DFT results

At the PBE level, Ge₃Si₅ (Cmm2, orthorhombic) shows a theoretical band gap of 0.43 eV.
At the PBE+D3(BJ) level, Cd₂SSe (P3m1, trigonal) (P3m1 order with 12% unlike pairs) shows a theoretical band gap of 0.64 eV.
According to PBE, PdAg₂ (Immm, orthorhombic) has a theoretical band gap of 0.00 eV.
According to MS2, Sc₂AlBN₄ (Pm, monoclinic) has a theoretical band gap of 0.47 eV.
According to PBE, NbTaSiGe (Pmm2, orthorhombic) (at 16 GPa) has a theoretical band gap of 0.00 eV.
According to vdW-DF-cx, ScBiFe₂O₆ (R3, rhombohedral) (spins alternating (0001) planes) has a theoretical band gap of 0.82 eV.
According to LDA, Hg₂Cd₂S₃Se (P3m1, trigonal) has a theoretical band gap of 0.00 eV.
At the HSE06 level, Al₂NP (P3m1, trigonal) (-2.4% biaxial strain in the (0001) plane) shows a theoretical band gap of 0.00 eV.
According to PBE, TaNb2CN2 (C2/m) (at 8 GPa) has a theoretical band gap of 0.00 eV.
According to r2SCAN, Na₂O (Pn3̄m, cubic) has a theoretical band gap of 1.03 eV.
At the r2SCAN level, Sn₂GePb₅ (P3m1, trigonal) (+1.5% uniaxial strain along [0001]) shows a theoretical band gap of 0.00 eV.
According to PBE, CaGa₂As₂ (R3̄m, rhombohedral) (+2% uniaxial strain along [11-20], other dimensions held) has a theoretical band gap of 0.00 eV.